CuIn2AsSe2 (I-4m2), (101) surface, ending in Cu over Se by r2SCAN+rVV10 -> E_vac − EF 4.31 eV
NdNiGe3 (Cmmm), (0 0 1) facet, top layer NdGe, then NiGe2 by r2SCAN -> E_vac − EF 3.35 eV
BaCuSi (P213), (2 1 0) facet, top layer Cu, then Cu and Si by r2SCAN -> E_vac − EF 2.95 eV
Ag4SnP10 (R3m), (10-14) facet, top layer 3 P, then Sn by r2SCAN -> E_vac − EF 4.69 eV
Cr4AlB6 (Cmmm), (010) surface, ending in Al over Cr by r2SCAN -> E_vac − EF 4.06 eV
GeB3 (Imma), (0 1 1) facet, top layer 2 B, then GeB3 by r2SCAN -> E_vac − EF 5.49 eV
SrPd2Sb2 (P4/nmm), (101) surface, ending in PdSb over PdSb and PdSb by r2SCAN -> E_vac − EF 4.81 eV
C14 TaCr2, (0001) facet, top layer 3 Cr, then Ta by r2SCAN -> E_vac − EF 5.01 eV
Rh5B4 (P63/mmc), (10-11) surface, ending in Rh over Rh (out of RhB), B, B, B (out of RhB), Rh, B and Rh by r2SCAN -> E_vac − EF 4.64 eV
Ho2Cu2In (P4/mbm), (1 1 0) facet, top layer a half layer of In, then Ho by r2SCAN -> E_vac − EF 3.90 eV
GeSi64 (P-43m), (1 0 0) facet, top layer Si (out of 8 Si), then 8 Si, 8 Si and 8 Si by r2SCAN -> E_vac − EF 4.82 eV
Zr3TiZn8 (R3m), (0001) facet, top layer Zr, then Zn by r2SCAN -> E_vac − EF 3.61 eV